PBEsol on r2SCAN geometries gives diffusion of interstitial Rh in tantalum nitride (TaN) (P-62m) (remark: not checked against measurements) a migration barrier E_m (∥ [001]) of 2.44 eV, an upper bound on the migration barrier for three-dimensional diffusion of 3.30 eV, a true interstitial energy above the ground-state configuration on a host lattice site of 0.92 eV and a migration barrier for purely interstitial diffusion, without occupying a host lattice site of 1.52 eV.
hybrid DFT (HSE06) gives diffusion of interstitial Ru in cubic BAs (F-43m) (path: the lowest for long-range travel, charge 0) (remark: not checked against measurements) a migration barrier of 2.16 eV, a pressure derivative of the migration barrier, dE_m/dP of 5.4 Å³, a biaxial strain sensitivity of the activation energy for migration, (001) plane, tension positive, signed minimum over orientations of -104 meV/%, a rate of change of the diffusion barrier with equibiaxial tensile strain in the (001) plane, highest value over orientations of -29 meV/%, a lowest (signed) strain coefficient of the migration energy among orientations, under uniaxial tension along [110] of -113 meV/% and a max. dE_m/dε over orientations (uniaxial stress ∥ [110], tensile ε > 0) of 11 meV/%.
hybrid DFT (HSE06) gives diffusion of interstitial Ti in B3 AlAs (path: the lowest for long-range travel, charge +1) (remark: not checked against measurements) a migration barrier of 1.97 eV, a pressure derivative of the migration barrier, dE_m/dP of 12.0 Å³, a ∂E_m/∂ε_biax in the (001) plane, tensile strain positive of -59 meV/%, a lowest (signed) strain coefficient of the migration energy among orientations, under uniaxial tension along [110] of -45 meV/% and a max. dE_m/dε over orientations (uniaxial stress ∥ [110], tensile ε > 0) of -13 meV/%.
optB86b-vdW on r2SCAN geometries gives diffusion of interstitial Cd in niobium silicide (NbSi2) (P6222) (remark: not checked against measurements) a migration barrier E_m (∥ [001]) of 1.12 eV, an E_m (3D) of 1.19 eV and a formation energy of the highest transition state for Cd migration, referenced to bulk Cd of 6.28 eV.
DFT (r2SCAN) predicts that vacancy-mediated migration of Cd in Au (Fm-3m) (on Au's site, paired with a vacancy of Au) (remark: not checked against measurements) has an E_m (3D) of 0.47 eV, a highest saddle-point energy for solute jumps, relative to the most stable solute–vacancy pair of 0.38 eV and an impurity–vacancy binding energy (positive if attractive) of 0.03 eV.
RPBE on r2SCAN geometries predicts that vacancy-mediated migration of Ta in hafnium boride (HfB2) (P6/mmm) (on Hf's site, paired with a vacancy of Hf) (remark: not checked against measurements; activation energies built on it missed their lab check) has an activation energy for migration within the (001) plane of 7.03 eV, an upper bound on the migration barrier for three-dimensional diffusion of 8.58 eV and a highest saddle-point energy for solute jumps, relative to the most stable solute–vacancy pair of 7.03 eV.
RPBE on r2SCAN geometries predicts that diffusion of interstitial Si in W (Pm-3n) (remark: not checked against measurements; activation energies built on it missed their lab check) has an E_m (3D) of 0.23 eV.
DFT (r2SCAN) gives diffusion of interstitial Al in nickel silicide (NiSi2) (Fm-3m) (remark: not checked against measurements) an E_m (3D) of 1.53 eV and a formation energy of the highest transition state for Al migration, referenced to bulk Al of 5.20 eV.